## Ga<sub>2</sub>RhLaSi (space group Imm2, No. 44)
r²SCAN results
remark: metallic, and in good metals electrons carry most of the heat
Pugh ratio (K/G): 2.65
longitudinal wave speed c<sub>L</sub>: 4.74 km s⁻¹
shear wave velocity: 2.37 km s⁻¹
average sound velocity: 2.66 km s⁻¹
T<sub>D</sub>: 299 K
κ<sub>ph</sub>,min: 0.75 W/m·K